Calculated properties

Crystal & Case & Theory & Remark & Result \\
\hline
amorphous In-Ga-Zn-O (In:Ga:Zn = 2:1:2) & O atom (bonded to 3 In; to 3 In and 1 Zn without the defect; 3.50 Å from the defect) at interstitial H (charge -1; as a hydroxyl; nearest metals Zn at 2.3 Å, Zn at 2.4 Å, In at 2.5 Å, In at 2.7 Å and In at 3.3 Å) & r2SCAN meta-GGA & such values missed their lab check; a learned potential made the glass; metals trap two of the electrons, and in HSE06 such forms are almost never as stable as charge +1; includes a lasting rearrangement of the glass & ¹⁷O C_Q 4.74 MHz; quadrupolar asymmetry parameter η$_Q$ 0.30 \\
amorphous In-Ga-Zn-O (In:Ga:Zn = 1:1:2) & O atom (bonded to 1 Ga and 3 Zn at 1.87 to 2.23 Å), defect-free quenched configuration #3 & LAK on r²SCAN geometries & such values missed their lab check; a learned potential made the glass & ¹⁷O C_Q 2.87 MHz \\
amorphous In-Ga-Zn-O (In:Ga:Zn = 4:2:3) & O atom (bonded to 1 In, 1 Ga and 1 Zn; 3.17 Å from the defect) at interstitial H (charge +1; as a hydroxyl; nearest metals Zn at 2.5 Å, Zn at 2.7 Å, Zn at 2.8 Å, In at 2.9 Å and Ga at 3.6 Å) & r2SCAN meta-GGA & such values missed their lab check; a learned potential made the glass & ¹⁷O C_Q 4.30 MHz; quadrupolar asymmetry parameter η$_Q$ 0.51 \\
amorphous InGaZnO4 (cooled at 270 K/ps) & O atom (bonded to 1 In and 3 Ga at 1.88 to 2.46 Å), defect-free, quenched sample 4 & r²SCAN with semicore states & such values missed their lab check; a learned potential made the glass & ¹⁷O C_Q 3.67 MHz \\